Simulation summary

the reaction Co(Cp)* → Co* + (Cp)* on Co/Si-terminated CoSi(100) was studied in optB88-vdW//rev-vdW-DF2 (remark: this method puts whole depositions too far uphill), where its reaction energy (each species adsorbed separately) equals 1.56 eV.